With GGA-PBE, we obtain for ordered K2AgAs0.5P0.5 (#38) (remark: doubtful) a static dielectric constant of 12.7.

With PBE+D3(BJ), we obtain for ordered Sn0.75Ge0.25SSe (#156) (remark: doubtful) a static dielectric constant of 20.5.

With GGA-PBEsol, we obtain for ordered AlP0.75As0.25 (#8) a static dielectric constant of 10.8.

Calculations on ordered Na0.75Li1.25Se (#215) with r2SCAN+D3(BJ) yield a static dielectric constant of 8.1.